DFT results

Task: estimate the RPBE on r2SCAN geometries result for Co migration by the interstitial mechanism in TiSi2 (Fddd) (axes a < b < c).
Answer: Co magnetic moment at the saddle point 0.38 μ_B

Q: What does RPBE on r2SCAN geometries give for Co incorporated on the Ta sublattice (Co_Ta) in hexagonal tantalum silicide (TaSi2) (P6222, #180)?
A: The Co site moment, m(Co) is 0.0 μ_B.

Task: estimate the PBEsol on r2SCAN geometries result for Co incorporated on the Ni sublattice (Co_Ni) in cubic NiAl intermetallic (Pm-3m, #221).
Answer: Co site moment, m(Co) 0.0 μ_B

Task: estimate the r2SCAN meta-GGA result for Co_Ag at the (111) intrinsic stacking fault in cubic Ag (Fm-3m, #225).
Answer: m_Co at the fault-plane nearest site 2.00 μ_B and magnetic moment of the cobalt atom at a site remote from the fault plane 2.02 μ_B

Q: What does HSE06 on r2SCAN geometries give for Co diffusion by exchange with a vacancy in hexagonal Ti3SiC2 (P63/mmc, #194) (on Si's site, paired with a vacancy of Si) (remark: a hybrid on so coarse a k-mesh is unreliable in a metal)?
A: The Co magnetic moment at the saddle point is 1.64 μ_B.

Q: What does r2SCAN meta-GGA give for Co substituting for Cd at the (111) coherent twin boundary in cubic cadmium telluride (CdTe) (F-43m, #216) (a rotation twin, charge 0)?
A: The m_Co at the fault-plane nearest site is 2.44 μ_B and the magnetic moment of the cobalt atom at a site remote from the fault plane is 2.43 μ_B.

Task: estimate the PBEsol on r2SCAN geometries result for Co migration by the vacancy mechanism in Os (P63/mmc) (on Os's site, paired with a vacancy of Os).
Answer: m_Co, lowest-energy state 0.0 μ_B

Q: What does r2SCAN meta-GGA give for Co substituting for Cu at the (111) coherent twin boundary in cubic Cu (Fm-3m, #225) (remark: an electronic state is unsure)?
A: The m_Co at the fault-plane nearest site is 1.80 μ_B and the magnetic moment of the cobalt atom at a site remote from the fault plane is 1.83 μ_B.

Task: estimate the optB86b-vdW on r2SCAN geometries result for Co diffusion by exchange with a vacancy in hexagonal Ru (P63/mmc, #194) (on Ru's site, paired with a vacancy of Ru).
Answer: m_Co, lowest-energy state 0.1 μ_B

Q: What does PBEsol on r2SCAN geometries give for Co incorporated on the W sublattice (Co_W) in hexagonal tungsten carbide (WC) (P-6m2, #187)?
A: The Co site moment, m(Co) is 0.0 μ_B.

Q: What does optB86b-vdW on r2SCAN geometries give for Co migration by the vacancy mechanism in Ta2N (P-31m) (on Ta's site, paired with a vacancy of Ta)?
A: The Co magnetic moment at the saddle point is 0.0 μ_B.

Task: estimate the r2SCAN meta-GGA result for Co substituting for Rh at the (111) coherent twin boundary in cubic Rh (Fm-3m, #225).
Answer: m_Co at the fault-plane nearest site 2.19 μ_B and magnetic moment of the cobalt atom at a site remote from the fault plane 2.14 μ_B